DFT results

r2SCAN+rVV10 gives the band of the Si-O stretch of OH bonded to Si (mixed with the motion of the slab's own bonds; the higher in wavenumber of 2 such; one mode per cell) at the reacting site after the step O-H* + SiMe2(NMe2)2 → O-SiMe(NMe2)2* + CH4 on α-cristobalite SiO$_2$(101) surface with 4.9 single silanol groups per nm² (simulation cell of 1.6 nm²) (remark: such values missed their lab check in r2SCAN+rVV10; the product may have lower forms) a harmonic wavenumber of 960 cm-1 and a harmonic wavenumber with D in place of H of 955 cm-1.
rev-vdW-DF2 predicts that the band of the rock of CH3 bonded to Si (the highest in wavenumber of 3 such; 3 modes per cell) at the reacting site after the step Si-H* + SiMe3(NMe2) → Si-SiMe3* + HNMe2 on 2×1-reconstructed (100) face of silicon with one hydrogen atom chemisorbed on every dimer atom (simulation cell of 1.2 nm²) (remark: the product may have lower forms) has a harmonic wavenumber (intensity-weighted mean) of 827 cm-1.
PBEsol gives the band of the symmetric N-H stretch of NH2 bonded to Mo (one mode per cell) at the reacting site after the step N-MoCl4* + NH3 → N-MoCl3(NH2)* + HCl (earlier: MoCl5 binds at N-H and loses Cl as HCl; one surface proton had also moved) on β-Si3N4(0001) with 6.0 NH2 and 6.0 NH per nm² (1.5 nm² cell) (remark: such values missed their lab check in r2SCAN+rVV10; the product may have lower forms) a harmonic wavenumber of 3374 cm-1.